According to DFT (PBEsol), the MnFe2(001) surface (space group Fmmm) (5.9-Å-thick slab) has a density of states within about 0.2 eV of the Fermi level of 1.416 states/eV per atom, a spin polarisation near the Fermi level of 16.83 % and a largest spin moment on one atom of 2.085 μB.

According to optB88-vdW, the scheelite-type barium tungstate(001) surface (6.5-Å-thick slab) (remark: doubtful: it includes the strain energy of another functional's geometry) has a surface energy of 0.62 J/m².

According to DFT (PBEsol), InGa3As3P (space group Amm2) has a lattice constant a of 4.036 Å, a lattice constant b of 8.084 Å, a lattice constant c of 11.45 Å, a density of 5.153 g/cm³, a mean distance to the nearest neighbour of 2.453 Å and a mean distance from P to its 4 nearest neighbours of 2.435 Å.

According to DFT (PBEsol), the ordered Mg0.8Zn0.2O(010) surface (space group Immm) (8.4-Å-thick slab) has a surface energy of 0.96 J/m².

At the rSCAN level, the KInTe2(101) surface (space group I4/mcm) (8.5-Å-thick slab) shows an electron affinity of 3.41 eV.

At the r2SCAN meta-GGA level, the AuCu(11-20) surface (space group P-6m2) (4.3-Å-thick slab) (remark: doubtful) shows a density of states within about 0.2 eV of the Fermi level of 0.226 states/eV per atom.

According to DFT (PBEsol), a film with its surfaces parallel to the (11-20) planes of ordered Sc0.5In0.5N (thickness ≈ 7 Å, Y substituted for the outermost Sc) has an electron affinity of 3.02 eV.

At the DFT (PBE) level, the ordered Sn0.5Si0.5O2(010) surface (space group Cmmm) (16.1-Å-thick slab) shows an electron affinity of 5.60 eV.

According to DFT (PBEsol), Cs_Ba in Ba2Ag2PBi (space group P-6m2) (Cs doping level: 12.5%) has a lattice constant a of 4.680 Å, a lattice constant c of 9.261 Å, a mean distance from the doped site to its 12 nearest neighbours of 3.630 Å and a change in volume per atom of 2.192 %.

At the DFT-LDA level, KRbSn2O3 (space group R-3m) shows an elastic constant C33 of 57.75 GPa, an elastic constant C44 of 17.41 GPa, a highest zone-centre vibration of the computed cell of 719.1 cm⁻¹, a Poisson's ratio (Hill average) of 0.205, a longitudinal speed of sound in a polycrystal of 3.788 km/s and a transverse speed of sound in a polycrystal of 2.307 km/s.

According to r2SCAN meta-GGA, the YScN2(110) surface (space group P4/mmm) (4.7-Å-thick slab) has an electron affinity of 2.12 eV.

According to TPSS, neutral H_i in PdAu (space group R-3m) (supercell size: 32 atoms) has a density of states within about 0.4 eV of the Fermi level of 0.585 states/eV per atom.